* AsGaB2N4 in Pm, monoclinic: MACE-MPA-0 (machine-learned potential) (remark: without LO-TO splitting) highest optical phonon frequency at Γ 856 cm⁻¹
* AlCu in P4/mmm, tetragonal, (110) in-plane biaxial strain of +2%: PBE theoretical energy gap 0.00 eV; vs experimental value: unstrained AlCu (body-centered orthorhombic): band gap = 0 eV (metallic, no gap)
* AgGaSeTe in P4/mmm, tetragonal: PET-OMAD-S (machine-learned potential) lowest q = 0 optical phonon frequency ν_opt (minus sign if imaginary) -56.96 cm⁻¹
* BeZn3Se4 in R3m, rhombohedral: r²SCAN CBM effective mass 0.15 m₀